DFT results

1. InHF2 [Pnma]: HSE06 calculated band gap 3.16 eV
2. Hf3Pb2B4 [P-6m2]: PBEsol compression modulus 96 GPa
3. BeSnAsP [Cc]: HSE06 magnetization M 0.00 μB per atom
4. scandium orthoborate [C2/c]: r2SCAN ρ 3.64 g/cm3, decomposition energy ΔE_d (compound minus competing phases) 24 meV per atom, atomisation energy per atom 7.00 eV atom⁻¹; vs lab value: ScBO3 (calcite type, R-3c): density = 3.45 g/cm³
5. CaAs2O6 [C2/c]: r2SCAN heat of formation -1.84 eV atom⁻¹
6. (111) NiGaSb surface [F-43m], spin polarisation off: r2SCAN surface formation energy 0.70 J m⁻²
7. Sc8WN10 [C2/m]: LDA heat of formation -1.99 eV atom⁻¹
8. Ba4N2I [P2/m]: r2SCAN+rVV10 equilibrium crystal shape (ECS) elongation 1.11, degree of flatness of the equilibrium particle shape 1, percentage area of the main crystallographic form in the equilibrium habit 56 %, weighted surface energy γ̄ (Wulff shape) 0.30 J m⁻², formation energy of a 5 nm nanoparticle -0.886 eV atom⁻¹, sphericity of the equilibrium crystal shape 0.86
9. Ca5Pt2 [C2/c]: r2SCAN shear modulus G 18 GPa, modulus of elasticity 48 GPa
10. GaAl3Sb4 [P-43m]: r2SCAN+rVV10 ρ 4.56 g/cm3, decomposition energy ΔE_d (compound minus competing phases) 2 meV per atom, atomisation energy per atom 3.41 eV atom⁻¹
11. CdSb2O6 [P2]: r2SCAN+rVV10 shear modulus G 71 GPa, modulus of elasticity 187 GPa
12. Rb3Al3TiO8 [Pnma]: r2SCAN+rVV10 magnetization M 0.00 μB per atom
13. TbP5O14 [P21/c]: r2SCAN shear modulus G 41 GPa, modulus of elasticity 101 GPa
14. Ta9S5 [P4/nmm]: r2SCAN V/N 17.6 Å^3/atom
15. CoScCrO4 [P4_122]: r2SCAN calculated band gap 1.58 eV
16. Li7Be4Mo9Si14N36 [Amm2]: r2SCAN+rVV10 weighted surface energy γ̄ (Wulff shape) 1.05 J m⁻², percentage area of the main crystallographic form in the equilibrium habit 77 %, degree of flatness of the equilibrium particle shape 6.05, equilibrium crystal shape (ECS) elongation 1.04, sphericity of the equilibrium crystal shape 0.56, formation energy of a 5 nm nanoparticle -1.049 eV atom⁻¹